DFT results

HSE06 on r2SCAN+rVV10 geometries predicts that wurtzite Al0.75Sc0.25N containing 16.7 at.% lanthanum relative to total cations (ε = +3% (biaxial), (0001) film, Al28Sc12La8N48 SQS supercell, collective wurtzite-to-wurtzite inversion via the layered-hexagonal geometry) (remark: not checked against measurements) has an activation barrier for ferroelectric switching of 184.9 meV per formula unit.